Calculations on TlInS (thallium indium sulfide) in Cmcm ((001) biaxial strain, ε = -1.6%) with DFT-PBEsol yield a density of states within about 0.2 eV of the Fermi level of 0.200 states/eV per atom, an energy relative to the unstrained cell of 3.761 meV/atom and a mean in-plane stress, positive in tension of -1.498 GPa.
With WC, we obtain for TaTi3Ge2 (tantalum titanium germanide) in I4mm a density of states within about 0.2 eV of the Fermi level of 0.761 states/eV per atom.
With DFT-PBEsol, we obtain for A15 Cr3Pt (at 6 GPa) a density of states within about 0.2 eV of the Fermi level of 1.433 states/eV per atom.
With DFT-r2SCAN, we obtain for NiSn intermetallic in P6/mmm a density of states within about 0.2 eV of the Fermi level of 0.610 states/eV per atom.
Calculations on Cd2Zn3Al intermetallic in R-3m with DFT-HSE06 yield a density of states within about 0.2 eV of the Fermi level of 0.286 states/eV per atom.
Calculations on Au3Zn intermetallic in P6_3/mmc with vdW-DF3-opt1 yield a density of states within about 0.2 eV of the Fermi level of 0.293 states/eV per atom.
With DFT-r2SCAN, we obtain for Mg2Ga in P4/nmm a density of states within about 0.2 eV of the Fermi level of 0.319 states/eV per atom, a Drude plasma energy (mean over directions) of 6.360 eV, a Drude plasma energy (in the basal plane) of 7.182 eV, a Drude plasma energy (along c) of 4.266 eV, a resistivity times mean free path, ρλ (mean over directions) of 12.42 10⁻¹⁶ Ω m² and a resistivity times mean free path, ρλ (in the basal plane) of 10.13 10⁻¹⁶ Ω m².
Calculations on Ta2WTiC4 (tantalum tungsten titanium carbide) in Cmmm with WC yield a density of states within about 0.2 eV of the Fermi level of 0.319 states/eV per atom.